Crystal, Space group, System, Theory, Remark, Result
adsorbate-free Ir(111), -, "N atom (in C8H24N4Ta; bonded to 2 C and Ta; one of 2 alike) of the adsorbed product of the step Ta(NMe2)5 → Ta(NMe2)4* + NMe2*, adsorbate coverage of 0.98 per nm²", r2SCAN ΔSCF on r2SCAN+rVV10 geometries, not checked against measurements; the product may have lower forms, "initial-state part of the N 1s shift (relative to N bonded to 2 C and Ta in gaseous Ta(NMe2)5, a mean over 5 such atoms, after adding the adsorbate-free surface's work function) 2.36 eV"
Si2H6* + I* → SiH3SiH2* + HI* step on the (110) facet of tetragonal-phase MoSi2 with Mo/Si termination, -, -, rev-vdW-DF2, not checked against measurements; an adsorbate has partly split, reaction energy (each species adsorbed separately) 0.88 eV
"clean (010) face of orthorhombic NiSi (Pnma, shortest axis b)", -, "Si atom (in C3H9Si; bonded to 3 C, and to Si of the surface) of reacted SiMe3(NHSiMe3) (split into C3H9Si (on Si) and C3H10NSi (on Si)), adsorbate coverage of 0.44 per nm²", r2SCAN on r2SCAN+rVV10 geometries, "the thin slab distorts; the surface is metastable, as it has a lower form; other products may be lower", "Bader charge of Si (ground state) 2.27 e; Bader charge of Si (with the core hole, counting its charge) 1.03 e; adsorbate's gain of Bader electrons with the core hole (which overstates the charge transfer) 1.12"
amorphous InGaZnO4 (cooled at 3 K/ps), -, "O atom (neighbours Ga at 1.83 Å (which has 4 O), Zn at 2.11 Å (5 O), In at 2.24 Å (6 O), In at 2.33 Å (6 O)), defect-free, quenched sample 6", r2SCAN ΔSCF, not checked against measurements; a learned potential made the glass, core-level O 1s binding-energy shift (relative to its element's mean in the defect-free film) -0.06 eV
interstitial O near SiO2 on polar Al0.25Ga0.75N faces, -, "0.5 Å into the amorphous SiO2 from interface 2, the N face, (000-1), of Al0.25Ga0.75N against SiO2, bonded to 1 Ga + 1 Si at charge +2, bonded to 1 Ga + 1 Si at charge -2", HSE06 hybrid DFT, one site in one model; its depth differs with its charge; this method missed its lab check, isotropic O-17 hyperfine coupling of the atom with the most spin (charge state -1) -35.6 MHz
clean β-Si3N4(0001) slab, -, "surface Si atom (bonded to 3 N, and to Xe of the adsorbate; 0.4 Å below the adsorbate-free surface's top heavy atom) beside reacted XeF2 (split into Xe (on Si) and 2 × F (on Si)), adsorbate coverage of 0.67 per nm²", r2SCAN ΔSCF on r2SCAN+rVV10 geometries, "its lab check passed, but had no case like this; the surface is metastable, as it has a lower form; other products may be lower", initial-state part of the Si 2p3/2 shift (relative to the substrate's own line) 0.62 eV
adsorbate-free Mo(110), -, "N atom (bonded to C and W, and to Mo of the surface; one of 2 alike) of intact adsorbed W(NtBu)2(NMe2)2, adsorbate coverage of 0.65 per nm²", PBEsol ΔSCF on r2SCAN+rVV10 geometries, "its lab check passed, but had no case like this; partly dissociated, with a bond stretched by over 18%; at best metastable, as a reacted form is lower", "core-level N 1s binding energy (from the Fermi level, calibrated to one measured line) 397.18 eV"
H-covered Si(110) with one adatom bound to each topmost Si, -, "etch step (*Si)(*SiH)2SiBr + HBr(g) → (*SiH)2SiBr2 + *SiH (HBr breaking the Si-Si back bond), periodic slab with a lateral area of 1.25 nm²", r2SCAN+rVV10, -, zero-point correction to the activation barrier (from the adsorbed state) -0.05 eV; zero-point correction to the transition-state energy (relative to the separated reactants) -0.03 eV; zero-point correction to the adsorption energy before reaction 0.03 eV; zero-point correction to the reaction energy (from the separated reactants to the product) 0.06 eV
Si2H6(ads) → SiH3SiH2(ads) + H(ads) on Ru(10-15) at an O precoverage of 8.9 nm⁻², -, simulation cell of 1.35 nm² in the surface plane, optB88-vdW//rev-vdW-DF2, "the same calculation in rev-vdW-DF2 missed its lab check on clean surfaces' barriers; the search may have missed a lower arrangement of the layer; the barrier may be too low, as DFT didn't follow the whole path", energy of the transition state relative to the gas-phase reactant -1.06 eV
"amorphous mixed oxide of indium, gallium and zinc in the atomic proportions 1:2:1", -, "O atom (bonded to 1 In, 1 Ga and 2 Zn; 2.68 Å from the defect) at an O vacancy with one H 3.5 Å away (charge -1; as H on metal; the missing O was bonded to 1 In and 2 Ga; the metals nearest to the vacant site are In at 1.5 Å, Ga at 1.7 Å, In at 2.6 Å, Ga at 2.9 Å and Ga at 3.2 Å)", LAK on r2SCAN geometries, "such values missed their lab check; a learned potential made the glass; metals trap two of the electrons, and in HSE06 such forms are almost never as stable as charge +1", quadrupole coupling C_Q of ¹⁷O 2.30 MHz
an O vacancy in amorphous In-Ge oxide (In:Ge = 5:1), -, mean over sites, r2SCAN + transition-state theory, "a learned potential made the glass; not checked against measurements; leaves out hops that are too fast for the theory, which lowers the mean", "log10 of the lowest-barrier hop's rate per second (charge +2, the vacancy moves, at 100 °C) 4.4; log10 of the lowest-barrier hop's rate per second (charge +2, the vacancy moves, at 250 °C) 6.8; log10 of the lowest-barrier hop's rate per second (charge +2, the vacancy moves, at 400 °C) 8.1"
"Sn-doped GaP (F-43m, 6.25% of Ga sites substituted, 1.5×10²¹ cm⁻³)", -, "periodically doped with neutral impurities, r2SCAN cell parameters from before doping, excluding SOC", LAK on r2SCAN geometries, the same calculation in HSE06 missed its lab check, optical effective mass (undoped host with as many electrons in rigid bands) 0.431 m_e; unscreened plasma energy (undoped host with as many electrons in rigid bands) 2.22 eV
amorphous In-Zn oxide (In:Zn = 2:1), -, "O atom (bonded to 2 In and 1 Zn; 2.86 Å from the defect) at two interstitial H from a split H2 (charge 0; as one H on metal and a hydroxyl; the metals nearest to either H are Zn at 1.6 Å, Zn at 1.7 Å, In at 2.6 Å, Zn at 2.6 Å and In at 2.6 Å)", LAK on r2SCAN geometries, such values missed their lab check; a learned potential made the glass, quadrupole coupling C_Q of ¹⁷O 4.82 MHz
bare α-Al2O3(0001), -, "C atom (bonded to 3 H and C; one of 2 alike) of intact adsorbed HNEt2, coverage 0.73 per nm²", r2SCAN+rVV10, -, bond length C-H 1.09 Å; bond length C-C 1.52 Å; height above the adsorbate-free surface's top heavy atom 2.9 Å
4H-SiC, -, "point defect La_C, 4H, C(h) site, q = +3, La off-site after relaxation", r2SCAN meta-GGA, -, on-site force constant of La (softest direction) 8.9 eV/Å²; on-site force constant of La (intermediate direction) 22.1 eV/Å²; on-site force constant of La (stiffest direction) 30.7 eV/Å²
Si2Cl6* → SiCl2SiCl3* + Cl* over Si-terminated CoSi2(111) in the presence of 1.8 PF3 per nm², -, simulation cell of 1.12 nm² in the surface plane, RPBE//rev-vdW-DF2, -, "energy of the transition state relative to the gas-phase reactant 1.78 eV; energy of the transition state less that on the clean surface, both relative to the gas 0.07 eV"
"HfO2 (polar orthorhombic, No. 29) doped with La and V on 3.12% and 3.12% of the cation sites respectively", -, "0 GPa, Hf30LaVO64 quasirandom supercell, single configuration", DFT-LDA, not checked against measurements, lattice constant a 5.202 Å; lattice constant b 4.990 Å; lattice constant c 5.014 Å
"amorphous mixed oxide of indium, gallium and zinc in the atomic proportions 4:1:1", -, "O atom (bonded to 2 In and 1 Ga; 2.76 Å from the defect) at an O vacancy holding two H (charge +2; as one H on metal and a hydroxyl; the missing O was bonded to 4 In; nearest metals In at 2.1 Å, In at 2.3 Å, In at 2.5 Å, In at 2.6 Å and Ga at 3.3 Å)", HSE06 on r2SCAN geometries, such values missed their lab check; a learned potential made the glass, quadrupole coupling C_Q of ¹⁷O 5.96 MHz
Sb2 Te3, -, "primary knock-on tellurium atom, Bi2Te3-type, 3 Sb nearest neighbours, 140 atoms, 0 K, lattice fixed at r2SCAN+rVV10, PKA launched about 3° off [0001], 53° away from a bonded neighbour, passing 2.3 Å from the Te atom lying 3.8 Å ahead", r2SCAN molecular dynamics, -, farthest excursion of the struck atom (after a recoil of 6.91 eV) 2.48 Å; farthest excursion of the struck atom (after a recoil of 8.29 eV) 2.80 Å; farthest excursion of the struck atom (after a recoil of 9.95 eV) 3.12 Å; farthest excursion of the struck atom (after a recoil of 10.9 eV) 3.27 Å; farthest excursion of the struck atom (after a recoil of 11.9 eV) 3.40 Å
"gallium zinc oxide (amorphous, 1 Ga per 1 Zn)", -, "Zn atom (bonded to 4 O; 2.75 Å from the defect) at interstitial H (charge +1; as a hydroxyl; nearest metals Zn at 2.4 Å, Zn at 2.4 Å, Zn at 2.6 Å, Ga at 2.7 Å and Zn at 2.7 Å)", HSE06 on r2SCAN geometries, such values missed their lab check; a learned potential made the glass; includes a lasting rearrangement of the glass, quadrupole coupling C_Q of ⁶⁷Zn -15.8 MHz
gas-phase dissociative electron attachment e⁻ + VCl3(OSiMe3) → VCl2(OSiMe3) + Cl⁻, -, -, r2SCAN-D4//ωB97X-D3(BJ), not checked against measurements, thermochemical threshold energy at 0 K -0.01 eV
"the aqueous conversion of [Ta(C5H8NO4)(OH)4(H2O)] (octahedral, singlet, ligand bound by 1 carboxyl O, protonated at amine N) to [Ta(C5H8NO4)(OH)4] (octahedral, singlet, ligand bound by 2 carboxyl O, protonated at amine N)", -, "balanced by liquid water; ligand, in any protonation state: L-glutamate", ωB97M-V/SMD//B3LYP-D4 with 12 explicit outer waters and a learned potential's vibrations, not checked against measurements; unsure by about 10 kJ/mol, standard Gibbs energy change at 25 °C 10.0 kJ/mol
bare Ni(111) substrate, -, "ordered monolayer of the thiol C12H10S (R-SH → RS* + ½ H2, R = biphenyl-4-yl), grafting density 3.21 molecules/nm², 1 per simulation cell", rev-vdW-DF2, this kind of calculation missed its lab check; such tilts were far too large, tilt of the tails from the surface normal 48 degrees
"nitrogen dangling bond with two Ga neighbours and one Al neighbour plus an added F atom, near the interface of Si3N4 grown on the polar faces of Al0.25Ga0.75N", -, "at a depth of 1.1 Å in Al0.25Ga0.75N, measured from interface 2 between its N face (000-1) and Si3N4", TASK, one site in one model; shallow levels aren't counted; a lower structure may be missing; the passivant doesn't stay bonded at the defect; the defect moves or rebonds away from this site; a nearby site is lower; a lower state of another sort isn't counted; its depth differs with its charge, stable charge with the Fermi level at the VBM of Al0.25Ga0.75N 0.00 e; stable charge with the Fermi level at the CBM of Al0.25Ga0.75N -2 e
a Si vacancy with added 2 H near the interface of HfO2 on Si(001), -, "3.1 Å into the Si from interface 1, the upper (001) face of Si against HfO2", r2SCAN meta-GGA, one site in one model; one charge is only metastable; the passivant doesn't stay bonded at the defect; includes a wider rearrangement of the stack; its rebonding leaves an atom further out short of a bond; its depth differs with its charge; the same calculation in HSE06 missed its lab check, transition level above valence band of Si (+4/0) -0.07 eV
bare Rh(111) substrate, -, "ordered monolayer of the carboxylic acid C7H5F9O2 (R-COOH → RCOO* + ½ H2, R = 1H,1H,2H,2H-perfluorohexyl), grafting density 3.22 molecules/nm², 2 per simulation cell", optB88-vdW on rev-vdW-DF2 geometries, not checked against measurements, "reaction energy per molecule (from the uncoated surface and the gas, negative if favourable) -1.58 eV"
ferroelectric orthorhombic HfO2, -, "Ti_Hf–C_O complex, charge +1, spin 1/2, on the O site with 3 Hf at a mean 2.10 Å, about C1 symmetry, nucleus: O with 1 C at 1.41 Å, 2 Hf at 2.18 to 2.42 Å and 1 Ti at 2.20 Å, 1.41 Å from the atom with the most spin", DD-PBE0 on HSE06 geometries, this charge is never the stable one; the electron may be partly the host's own, isotropic ¹⁷O hyperfine coupling a -8.26 MHz; axial ¹⁷O hyperfine coupling b (A∥ = a + 2b) -14.2 MHz; quadrupole coupling eQVzz/h of ¹⁷O -6.49 MHz; net spin on the atom (in its Voronoi cell) 0.088 electrons
wurtzite ZnO alloyed with Cd at 8.33% of the cation sites, -, "(0001) layer biaxially strained by 0%, one Zn44Cd4O48 quasirandom cell, no configurational averaging", HSE06 on r2SCAN+rVV10 geometries, this method missed its lab check, theoretical band gap (counting any defect levels) 2.35 eV
orthorhombic Rh1 Si1, Pnma, "point defect He_i, most favorable site, He coordination: 4 Si + 5 Rh, reference state: He(g)", r2SCAN+rVV10 on rescaled r2SCAN geometries, not checked against measurements, solution energy (without zero-point energy) 3.78 eV; solution energy (with zero-point energy from r2SCAN) 3.91 eV
"indium zinc oxide (amorphous, 1 In per 5 Zn)", -, "Zn atom (with a share of the trapped electrons; neighbours O at 1.97, 1.99 and 2.07 Å; nearest metal Zn at 2.51 Å; 1.59 Å from the defect) at an O vacancy (charge 0; the missing O was bonded to 4 Zn; nearest metals Zn at 1.6 Å, Zn at 1.8 Å, Zn at 1.8 Å, Zn at 2.2 Å and Zn at 2.7 Å)", r2SCAN meta-GGA, not checked against measurements; a learned potential made the glass; it may ionize in a larger cell; with the core hole its sign may differ, initial-state Zn 1s binding-energy shift (relative to its element's mean in the defect-free film) 0.79 eV; initial-state Zn 1s binding-energy shift (relative to the same atom without the defect) 0.85 eV
the gas-phase reaction Zr(N(CH3)2)4 + C6H5OH → Zr(OC6H5)(N(CH3)2)3 + HN(CH3)2, -, "second reactant: a molecular model of a phenolic hydroxyl; surface modeled: an oxidised carbon mask, or a resist", ωB97M-V//ωB97X-D3(BJ), not checked against measurements, reaction enthalpy at 298 K -81.4 kJ/mol; Gibbs energy of reaction at 100 °C and 1 bar -79.5 kJ/mol; Gibbs energy of reaction at 200 °C and 1 bar -78.6 kJ/mol; Gibbs energy of reaction at 300 °C and 1 bar -77.5 kJ/mol; Gibbs energy of reaction at 400 °C and 1 bar -76.4 kJ/mol
single Ag interstitial in silicon-rich amorphous SiN:H with 13% H content, -, "total charge 0, sample mean over the set of cells", DD-PBE0 on r2SCAN geometries, not checked against measurements; the glass is a bond-switching model; the guest binds to a flaw of the glass in some cells; a lower path may be missing, barrier to migrate 10 Å from its lowest site 1.66 eV